First-principles data

Task: estimate the DFT (PBE) result for HfPb₂Si₃N₈ [C2] (remark: doubtful: it includes the strain energy of another functional's geometry).
Answer: excess enthalpy over a mechanical mixture of C2 Pb₃Si₃N₈ and C2 Hf₃Si₃N₈ -29.46 meV/atom

Q: What does SCAN give for Hf₂PbSi₃N₈ [C2] (remark: doubtful: it includes the strain energy of another functional's geometry)?
A: The excess enthalpy over a mechanical mixture of C2 Pb₃Si₃N₈ and C2 Hf₃Si₃N₈ is 32.33 meV/atom.